First-principles data

[PBE0-D3(BJ)//ωB97X-D3(BJ)] gaseous LaCl2(NHMe), name: dichloro(methylamido)lanthanum (remark: not checked against measurements): first vertical ionization energy = 8.77 eV, adiabatic ionization potential = 7.89 eV, E(neutral) − E(anion) with both at the neutral equilibrium geometry = 0.88 eV, AEA = 0.94 eV, VDE (anion) = 1.09 eV
[PBEsol ΔSCF on r2SCAN+rVV10 geometries] (001) facet of monoclinic-phase HfO2, fluorinated to 7.6 bridging F per nm², O atom (bonded to H and C, and to Hf of the surface; donating an H bond to O) of intact adsorbed MeOH, coverage 0.95 per nm² (remark: its lab check passed, but had no case like this; one of several forms of this termination; the surface is metastable, as it has a lower form): O 1s core ionization energy (relative to the vacuum level of the surface with no adsorbate, calibrated using one experimental peak) = 539.38 eV, E_B(O 1s) − E_B(substrate O 1s) = 2.86 eV
[HSE06-D3(BJ)//r2SCAN+rVV10 with a ωB97M-V cluster correction] single-silanol-terminated (101) surface of α-cristobalite SiO2 with a hydroxyl density of 4.9 nm⁻², etch step (*O)3Ti(OH) + HF(g) + H2O(g) → (*O)3TiF + H2O(g) + H2O(g) (HF replacing OH, with H2O as the proton's relay; Ti in place of the reacting Si atom), 1.63 nm² cell (remark: r2SCAN+rVV10 missed its lab check on barriers; a barrierless path may exist; a higher saddle may lie on the way; the saddle covers only a later part of the step): barrier height above the first point on the reaction path = 0.11 eV, ΔE_TS vs. isolated reactants = -1.54 eV, overall E_a (max. rise from any state to a later one, incl. desorption) = 1.30 eV
[r2SCAN+rVV10//rev-vdW-DF2] HCN* → CN* + H* on Rh(111) (remark: not checked against measurements; the slab's lower magnetic state isn't used): ΔE of reaction with adsorbates at infinite separation = -0.11 eV
[HISS] Si(001)/SiO2/HfO2 stack on the silicon substrate, interface 2, the first interface of SiO2 with HfO2 (remark: one small model of the interface; the same calculation in HSE06 missed its lab check): valence band offset, E_V(a-SiO2) − E_V(a-HfO2) = -0.39 eV, conduction band offset, E_C(a-HfO2) − E_C(a-SiO2) = -1.79 eV
[r2SCAN+rVV10] Si(100)-(2×1), with one H on each dimer atom, band of the bend of SiH bonded to three Si (2 modes per cell) at the reacting site before the step Si-H* + Hf(NEtMe)4 → Si-NEtMe* + HfH(NEtMe)3, 1.2 nm² cell: ν̃_harm of the band's lowest-wavenumber component = 613 cm⁻¹, ν̃_harm of the band's highest-wavenumber component = 621 cm⁻¹
[B2GP-PLYP-D3(BJ)//ωB97X-D3(BJ)] gaseous MoCpMe⁻, doublet, anion of: (cyclopentadienyl)(methyl)molybdenum: electronic energy of the sextet relative to the doublet = 0.46 eV, electronic spin-state splitting E_quartet − E_doublet = 0.58 eV
[HSE06-D3//r2SCAN+rVV10] BuSH adsorbed on Si0.5Ge0.5(100)-(2×1), with one H on each dimer atom, coverage 0.82 per nm², intact (remark: not checked against measurements; one random arrangement of the alloy): adsorption energy (negative if bound) = -0.50 eV
[HSE06] beta-Si3N4 (P63/m), vacancy of N, charge -2, spin 1/2, on the N site with 3 Si at a mean 1.74 Å, about Cs symmetry, nucleus: N with 3 Si at 1.71 to 1.82 Å, 3.79 Å from the atom with the most spin, mean of 2 alike: ¹⁴N A-tensor eigenvalue of smallest magnitude = 36.0 MHz, ¹⁴N principal hyperfine coupling constant (middle by magnitude) = 36.4 MHz, principal ¹⁴N hyperfine coupling constant of largest magnitude = 41.1 MHz, part of the ¹⁴N hyperfine constant a_iso due to core-electron spin polarization = -0.72 MHz
[binary-encounter-Bethe (BEB) theory on Hartree-Fock orbitals with an ωB97M-V threshold] gaseous CdBr2, name: cadmium dibromide (remark: not checked against measurements): total electron ionization cross section at 100 eV = 11.3 Å², total electron ionization cross section at 200 eV = 8.79 Å², total electron ionization cross section at 500 eV = 5.16 Å², total electron ionization cross section at 1000 eV = 3.14 Å²
[r2SCAN+rVV10//rev-vdW-DF2] the reaction MoF5* + H* → MoF4* + HF* on Si-terminated hexagonal MoSi2(10-11) (remark: this method puts whole depositions too far uphill; the surface itself rearranges): ΔE of reaction with adsorbates at infinite separation = 1.28 eV
[r2SCAN on HSE06 geometries] c-indium oxide, Va_In, charge +1, spin 1, on the In site with 6 O at a mean 2.19 Å, about C1 symmetry, nucleus: O with 3 In at 2.17 to 2.29 Å, with the most spin (remark: a lower, rearranged state exists; the state is in doubt): e²qQ/h for ¹⁷O = -11.8 MHz, spin-up minus spin-down electron count in the atom's Voronoi cell = 0.770 electrons
[ωB97M-V/SMD//B3LYP-D4 with no outer waters] [Fe(NH2O)(H2O)5]2+ (solvent: water), octahedral, sextet, ligand bound by 1 O on N; ligand, in any protonation state: hydroxylamine (remark: a ligand is largely a radical, so the oxidation state is only formal): Wiberg bond order from Fe to the ligand's O on N = 0.19, smallest Fe–O(water) Wiberg bond index (WBI) = 0.16, highest Wiberg bond index (WBI) between Fe and a coordinated water molecule = 0.17
[LAK on r2SCAN geometries] In-Ga-Zn oxide (amorphous, 1:1:4 metal atomic ratio), Zn atom (bonded to 4 O; to 5 O without the defect; 2.61 Å from the defect) at an O vacancy holding one H (charge +1; as H on metal; the missing O was bonded to 1 In, 1 Ga and 2 Zn; nearest metals Ga at 1.9 Å, Zn at 2.0 Å, In at 2.5 Å, Zn at 2.6 Å and Zn at 3.3 Å) (remark: such values missed their lab check; a learned potential made the glass): ⁶⁷Zn quadrupolar coupling constant C_Q = -18.4 MHz
[r²SCAN] amorphous InGaZnO4, Zn atom (bonded to 4 O at 1.91 to 2.07 Å), defect-free, quenched sample 8 (remark: such values missed their lab check; a learned potential made the glass): ⁶⁷Zn quadrupolar coupling constant C_Q = 32.9 MHz, EFG asymmetry parameter η = 0.21
[ωB97M-V/SMD//B3LYP-D4] first transition state in the aqueous cleavage of the Ge-H bond of Ge(SiH3)(OH)2-H (a cluster model of SiGe) by F⁻, 3 further explicit waters, etchant at 1 mol/L, associative path; at this point: Ge-F forms: WBI of the Ge–H bond to the leaving group = 0.91, partial charge on the central Ge from IAO population analysis = 1.02 e, IAO atomic charge on the departing H atom = -0.11 e, Ge-F WBO (bond being formed) = 0.12
[r²SCAN] amorphous Ga-Zn oxide (Ga:Zn = 1:5), O atom (bonded to 2 Ga and 1 Zn; 2.74 Å from the defect) at interstitial H (charge +1; as a hydroxyl; nearest metals Zn at 2.4 Å, Zn at 2.5 Å, Zn at 2.5 Å, Zn at 2.6 Å and Zn at 2.6 Å) (remark: not checked against measurements; a learned potential made the glass; without the cell's charged background, about 0.2 eV higher per unit of positive charge; with the core hole its sign may differ): O 1s XPS binding energy shift (initial-state approximation) referenced to the mean of all O sites in the defect-free film = 0.31 eV, initial-state oxygen 1s core-electron binding energy minus that of the same atom without the defect = 0.12 eV
[r²SCAN] Al-doped (10-12)[1-210] symmetric tilt GB in hcp Ru, substituting for Ru 3.4 Å from the boundary plane, one solute atom per 0.69 nm² (remark: this method missed its lab check): segregation energy relative to a substitutional site in bulk Ru (negative = favorable segregation) = -0.17 eV
[HSE06 (relaxed in HSE06)] fluorine incorporated in place of oxygen in an amorphous oxide of In, Ga and Zn in the atomic ratio 1:1:2, at an O site originally bonded to Zn at 1.97 Å, In at 2.12 Å, In at 2.17 Å, In at 2.30 Å (remark: a learned potential made the glass; not checked against measurements; one site in one model; includes a lasting rearrangement of the glass): (1+/1-) level's depth below the conduction band minimum = -0.10 eV
[r²SCAN] zinc- and silicon-codoped wurtzite AlN, with 16.7% and 16.7% of cation sites occupied, respectively, (0001) film at -1% biaxial strain, one quasi-random Al32Zn8Si8N48 cell, single domain (remark: not checked against measurements): elastic stiffness coefficient c11 (Voigt notation) = 403 GPa, elastic stiffness coefficient c12 (Voigt notation) = 149 GPa, elastic stiffness coefficient c13 (Voigt notation) = 107 GPa, elastic stiffness coefficient c33 (Voigt notation) = 412 GPa, elastic stiffness coefficient c44 (Voigt notation) = 108 GPa
[scalar-relativistic Hartree-Fock] an isolated pair of neutral B and As atoms, lowest electronic state found, relative to the separate atoms (remark: not checked against measurements): potential energy of interaction with the atoms 0.35 Å apart = 976.6 eV, potential energy of interaction with the atoms 0.4 Å apart = 704.8 eV, potential energy of interaction with the atoms 0.45 Å apart = 506.5 eV, potential energy of interaction with the atoms 0.5 Å apart = 367.9 eV, potential energy of interaction with the atoms 0.6 Å apart = 204.5 eV, potential energy of interaction with the atoms 0.7 Å apart = 121.9 eV
[ωB97M-V//PBE0-D3(BJ)] gas-phase reaction Li(NEt2) → LiH + EtN=CHMe (remark: not checked against measurements; the saddle lies below the separated products): H_TS − H_reactants at 298 K, single step = 84.5 kJ/mol, ΔG‡ (298 K, 1 bar), one step = 83 kJ/mol, ΔG‡ (500 K, 1 bar), one step = 81 kJ/mol, ΔG‡ (700 K, 1 bar), one step = 78 kJ/mol
[scalar-relativistic PBE0] free pair of neutral chromium and silver atoms, lowest electronic state found, classical scattering by the repulsive part of the potential, by centre-of-mass energy (remark: not checked against measurements): σ_MT(E = 100 eV) = 4.10 Å², σ_MT(E = 300 eV) = 2.51 Å², σ_MT(E = 1000 eV) = 1.38 Å², σ_MT(E = 3000 eV) = 0.732 Å²
[r2SCAN on r2SCAN+rVV10 geometries] Mo(110), with half a layer of O in threefold hollows (2×1), surface Mo atom (bonded to O and 10 Mo, and to F of the adsorbate; 1.1 Å below the adsorbate-free surface's top heavy atom; one of 4 alike) beside the adsorbed product of the step WF6 → WF5* + F*, coverage 0.89 per nm² (remark: the product may have lower forms): Bader effective charge of molybdenum in the ground state = 0.53 e, Bader charge of Mo with the core hole (hole charge included) = 0.10 e, full span of initial-state Mo 3d5/2 XPS shifts within the set of like atoms (highest − lowest) = 0.33 eV
[r2SCAN+rVV10] atomic H adsorbed on bare NiSi(010), in the setting Pnma, whose b is the shortest axis, coverage 0.89 per nm² (remark: not checked against measurements; the thin slab distorts; the surface is metastable, as it has a lower form): adsorption energy (negative if bound) = -3.01 eV, adsorption energy referenced to half a gas-phase H2 molecule = -0.67 eV
[harmonic transition-state theory on rev-vdW-DF2] the reaction RhCl* → Rh* + Cl* on Si-terminated MnP-type RhSi(011) (axes b < a < c) (remark: this method missed its lab check on barriers): log10 of the forward rate constant in s⁻¹ at 200 °C = 9.7, log10 of the forward rate constant in s⁻¹ at 300 °C = 10.2, log10 of the forward rate constant in s⁻¹ at 400 °C = 10.5, 300 °C reverse rate constant per site at unit coverages, log10(k/s⁻¹) = 10.7
[PBE0-D3(BJ)//ωB97X-D3(BJ)] dissociative electron ionisation of an isolated SiHF2Cl molecule giving neutral SiF2Cl, H⁺ and 2 outgoing electrons (remark: not checked against measurements): 0 K thermochemical limit for the reaction = 17.55 eV
[HSE06] corundum (alumina), C_Al–C_Al center, in its lowest form at each charge (remark: not checked against measurements): relaxation volume ΔV_rel of the +2 charge state, Fermi energy at the valence band edge = 2.9 Å^3, relaxation volume for q = +2, E_F at the CBM = 19.3 Å^3, strain derivative of the defect formation energy, dE_f/dε, for biaxial tension in the (001) plane, q = +2, E_F at the VBM = 316 meV/%, rate of change of the formation energy with uniaxial-stress tensile strain along [100], q = +2, Fermi energy at the valence band edge, lowest value over orientations = 63 meV/%, formation energy change per unit tensile strain under [100] uniaxial stress, highest value over orientations, q = +2, E_F at the valence band maximum = 147 meV/%
[scalar-relativistic r2SCAN] free pair of neutral strontium and osmium atoms, lowest electronic state found: ε_HOMO(R = 1.4 Å) = -4.61 eV, ε_HOMO(R = 1.5 Å) = -3.92 eV, ε_HOMO(R = 1.6 Å) = -3.40 eV, ε_HOMO(R = 1.8 Å) = -3.47 eV, ε_HOMO(R = 2 Å) = -3.51 eV, ε_HOMO(R = 2.2 Å) = -3.07 eV
[r2SCAN+rVV10//rev-vdW-DF2] Me-amd adsorbed on Al/Ni-terminated NiAl(110) precovered with 5.3 Al(CH3) per nm², 0.94 nm² cell, Me-amd: N,N'-dimethylacetamidinate (remark: the same calculation in rev-vdW-DF2 missed its lab check on clean surfaces; an adsorbed state may be short-lived): formation energy taking CH4(g), NH3(g) and H2(g) as reference states = 4.66 eV, adsorption energy difference from the bare surface (positive if weaker) = 0.95 eV
[transition-state theory on ωB97M(2)//PBE0-D3(BJ)] the gas-phase reaction Rh(C5Me5)(CO)2 + NH3 → Rh(NH2)(CO)2 + C5Me5H (remark: not checked against measurements; the saddle lies below the separated products; the barrier from the reactants' complex may be much higher): log10 of the pseudo-first-order rate coefficient (s⁻¹) at 200 °C under 100 Pa of the co-reactant = -15.8, log10 of the pseudo-first-order rate coefficient (s⁻¹) at 300 °C under 100 Pa of the co-reactant = -12.7, log10 of the pseudo-first-order rate coefficient (s⁻¹) at 400 °C under 100 Pa of the co-reactant = -10.5
[HSE06] m-zirconia, Va_Zr, charge -1, spin 1/2, about C1 symmetry, nucleus: Zr with 7 O at 2.04 to 2.39 Å, 3.34 Å from the atom with the most spin (remark: the state is in doubt): ⁹¹Zr quadrupole coupling constant C_Q = -43.5 MHz, EFG asymmetry parameter η = 0.45, spin-up minus spin-down electron count in the atom's Voronoi cell = -0.002 electrons, s-orbital spin population in the atom's PAW sphere = -0.001 electrons, d-orbital spin population in the atom's PAW sphere = -0.001 electrons